Calculated properties

r2SCAN+rVV10 predicts that the reaction S-S + HF → S-F + H-S of one molecule with one S-S bond in amorphous GeS2 network (at one 2.06 Å bond picked for a low transition state, with the attacked S bonded to 2 S, and the leaving S to 1 S and 1 Ge at an angle of 96° to the bond, with the molecule beside it, before it reacts) (remark: a learned potential made the glass) has a S(attacked)–S(leaving) distance of 2.07 Å, a r(S_attacked–F_molecule) of 3.31 Å, a F(molecule)–H(transferred) distance of 0.94 Å and a distance between the leaving-group sulfur and the transferring hydrogen of 2.41 Å.